Simulation summary

Compound, Space group, Theory, n(0), Optical dielectric constant, 589 nm refractive index, Long-wavelength Δn, Optical birefringence at 589 nm, Abbe number Vd
CsLiHgF4, "P2_1/m, no. 11", r2SCAN shifted to the HSE06 gap, 1.58, 2.48, 1.59, 0.026, 0.027, 49